| Formula | Symmetry | System | Functional | Result |
|---|---|---|---|---|
| Ta3Ga2N2 | P-6m2 | - | r²SCAN | compression modulus 220 GPa |
| NaCaSbO4 | Pbcn | (001)-oriented surface | r²SCAN | surface formation energy 1.04 J/m^2 |
| Er2RhSi2B | Fddd | (112)-oriented surface | r2SCAN+rVV10 | surface formation energy 1.58 J/m^2 |
| Cs8(N3)7(OH) | Pmm2 | (110)-oriented surface | r²SCAN | surface formation energy 0.14 J/m^2 |
| Ni2RhO4 | Imma | - | r²SCAN | G-modulus 52 GPa; Young's modulus 143 GPa |
| Be2Al5Si2As9 | C2 | Ga on Si's site | the study of a defect (r2SCAN, against HSE06's band edges) | ΔH_f of the defect at E_F = E_VBM + E_g/2 in its most favorable growth limit -1.11 eV |
| W6OBr3Cl7 | R32 | (01-18)-oriented surface | r2SCAN+rVV10 | E_vac − E_VBM 5.04 eV |
| Pr3ErO6 | R-3 | - | r²SCAN | hole polaron level above the VBM 1.12 eV; STH binding energy 0.46 eV |